1. TaRu (P2/m): r²SCAN modulus of rigidity (G) 113 GPa, elastic modulus (E) 296 GPa [lab value: TaRu (L1_0, P4/mmm): Young's modulus 250 GPa]
2. ZnO (P63/mmc): r²SCAN modulus of rigidity (G) 46 GPa, elastic modulus (E) 129 GPa [lab value: ZnO (P63mc): shear modulus 45.5 GPa (298 K, isotropic average from single-crystal elastic constants), Young's modulus 122 GPa (single crystal)]
3. Lu₃ZnN (Pm3̄m): r²SCAN modulus of rigidity (G) 80 GPa, elastic modulus (E) 190 GPa
4. AlPO₄ (P2₁): r²SCAN modulus of rigidity (G) 20 GPa, elastic modulus (E) 43 GPa [lab value: AlPO4 (α-quartz type, P3121): shear modulus 33.02 GPa (298 K, Hill average from single-crystal constants, ultrasonic pulse)]
5. Mn₃Ir₈PtB₄ (R3m): r²SCAN modulus of rigidity (G) 132 GPa, elastic modulus (E) 338 GPa
6. Mn2Ag (I4/mmm): r²SCAN modulus of rigidity (G) 48 GPa, elastic modulus (E) 123 GPa
7. Ti₂TcO₆ (P4̄2₁m): r2SCAN+U modulus of rigidity (G) 109 GPa, elastic modulus (E) 284 GPa
8. RbFeSiO₄ (P2₁/c): r2SCAN+U modulus of rigidity (G) 20 GPa, elastic modulus (E) 52 GPa
9. CaMoO₃ (P1̄): r²SCAN modulus of rigidity (G) 59 GPa, elastic modulus (E) 157 GPa
10. ordered CrMn₂Ge₀.₅Si₀.₅C (I4̄2m): r²SCAN modulus of rigidity (G) 53 GPa, elastic modulus (E) 141 GPa
11. AuGeP (P2₁/c): r2SCAN+rVV10 modulus of rigidity (G) 49 GPa, elastic modulus (E) 127 GPa
12. HoFe₂Ge₂ (I4/mmm): r²SCAN modulus of rigidity (G) 58 GPa, elastic modulus (E) 148 GPa
13. TlAgHg₂Te₄ (I4̄2m): r2SCAN+rVV10 modulus of rigidity (G) 12 GPa, elastic modulus (E) 34 GPa
14. CaMg₉V₅O₁₅ (Cm): r2SCAN+U modulus of rigidity (G) 119 GPa, elastic modulus (E) 289 GPa
15. MnZrO₃ (Pnma): r2SCAN+U modulus of rigidity (G) 83 GPa, elastic modulus (E) 215 GPa
16. Lu₂CoRu₃ (R3̄m): r²SCAN modulus of rigidity (G) 48 GPa, elastic modulus (E) 131 GPa